Calculated properties

gaseous ZrFCl (name: chlorofluorozirconium) was studied in r²SCAN-D4//ωB97X-D3(BJ) (remark: not checked against measurements; this method's vertical and adiabatic electronic energies are in an impossible order, so at least one is poor), where its vertical electron affinity equals 1.06 eV.

Within PBE0-D3(BJ)//ωB97X-D3(BJ), gaseous Cr(CO)4(SMe2) (name: tetracarbonyl(dimethyl sulfide)chromium) (remark: not checked against measurements) is found to have a vertical electron affinity of 1.19 eV, an adiabatic electron affinity (AEA) of 1.42 eV and a vertical photodetachment energy of the anion of 1.75 eV.

Within CCSD(T)//ωB97X-D3(BJ), gaseous MnCp(OH) (name: (cyclopentadienyl)(hydroxo)manganese) (remark: not checked against measurements; spin-contaminated) is found to have a vertical electron affinity of 0.09 eV, an adiabatic electron affinity (AEA) of 0.26 eV and a vertical photodetachment energy of the anion of 0.58 eV.